Computed values

## Mn4PtHg in Pmc21
DFT-PBE results
a-axis lattice constant: 3.980 angstrom
unit cell dimension b: 8.283 angstrom
lattice constant c: 5.549 angstrom

## trigonal Pb₂Bi₂Se₅ in #164, +2% biaxial strain parallel to (0001), zero out-of-plane strain
HSE06@PBE results
computed VBM–CBM gap: 0.87 eV